Calculated properties

Task: estimate the CCSD(T) with measured sublimation enthalpies and rev-vdW-DF2's formation energy of the solid result for the reaction Mo(C6H6)2(g) + 2/3 Si3H8(g) → MoSi2(s) + C6H6(g) + 3 C2H2(g) + 8/3 H2(g).
Answer: reaction enthalpy at 298 K 2.45 eV